Simulation summary

the Co(775) surface (Fm-3m, cubic) (unreconstructed, vicinal to (111)) was studied in PBEsol (remark: not checked against measurements), where its E_surf equals 2.7 J/m². Experimentally, Co (Fm-3m) has a mean surface energy of 1.95 J/m² (solid-vapour, near melting point). a freestanding Hf0.5Zr0.5O2 membrane with (111) faces and 8 cation layers, derived from the centrosymmetric Pbcn polymorph (indexed on a 4.9 × 5.7 × 5.2 Å cell, Hf and Zr in alternate planes, bare) was studied in LDA on r²SCAN+rVV10 geometries (remark: not checked against measurements; it may have no barrier to the lower form; only metastable), where its E_surf (mean of both faces) equals 1.5 J/m², its energy measured from that of the bulk P21/c monoclinic structure equals 478.8 meV per cation and its absolute value of the vacuum-level discontinuity across the film equals 0.23 eV. a freestanding (110)-oriented film of TiO2 in the α-PbO2 structure (Pbcn, 4 cation layers thick) (indexed on a 4.5 × 5.5 × 4.9 Å cell, with 2 HF taken up on each face per 35 Å² cell) was studied in one-shot HSE06 on r²SCAN+rVV10 orbitals and geometries (remark: not checked against measurements), where its E_surf (mean of both faces, relative to the crystal and free HF at 0 K) equals -0.5 J/m² and its mean HF uptake energy per molecule, relative to the adsorbate-free film (negative if downhill) equals -1.632 eV.